First-principles data

Task: estimate the PBEsol result for the (100) surface of AgCuSn [I4/mmm] (6.2 Å film).
Answer: density of electronic states g(E) within roughly 0.2 eV on either side of the Fermi level 0.415 states/eV per atom

Q: What does MS-PBEl give for the PtAuAg2 (11-20) surface [P-6m2, hexagonal] (4.2 Å thin film) (remark: doubtful)?
A: The density of electronic states g(E) within roughly 0.2 eV on either side of the Fermi level is 0.607 states/eV per atom.

Task: estimate the r²SCAN result for TiPdIn [P-62m, hexagonal].
Answer: density of electronic states g(E) within roughly 0.2 eV on either side of the Fermi level 0.374 states/eV per atom, degree of spin polarisation around EF 26.42 % and maximum spin magnetic moment on a single atom 0.577 Bohr magnetons

Task: estimate the r2SCAN+rVV10 result for the Zr2Ni2In (110) surface [Cmmm, orthorhombic] (11.3 Å thin film).
Answer: density of electronic states g(E) within roughly 0.2 eV on either side of the Fermi level 0.760 states/eV per atom